Calculated properties

TiTa6W (space group Pm-3), Hf_Ti, substituted fraction x = 1/4
functional: GGA-PBEsol
electronic DOS in a window of about ±0.4 eV centered on the Fermi energy: 1.022 states/eV per atom

tetragonal molybdenum digermanide
functional: optB88-vdW
electronic DOS in a window of about ±0.4 eV centered on the Fermi energy: 0.286 states/eV per atom

PdAl4Si (space group R-3m), Ga_Al (4-fold site), substituted fraction x = 1/16
functional: r²SCAN
remark: doubtful
electronic DOS in a window of about ±0.4 eV centered on the Fermi energy: 0.318 states/eV per atom

Sr2MgPt2Sn3 (space group Cm), Cd_Sn (site 3 of 3), substituted fraction x = 1/12
functional: GGA-PBEsol
electronic DOS in a window of about ±0.4 eV centered on the Fermi energy: 0.414 states/eV per atom